First-principles data

formula; space group; case; method; remark; defect formation energy [eV]
Al7As6Sb; R3m, no. 160; neutral As self-interstitial, 42 atoms per supercell, pure elements as reference; MACE-MPA-0 (machine-learned potential); -; 2.21
Ta3Pd; Pm-3n; neutral Pd vacancy, 32-atom cell, Pd-rich; r2SCAN+SOC; doubtful: it includes the strain energy of another functional's geometry; 4.14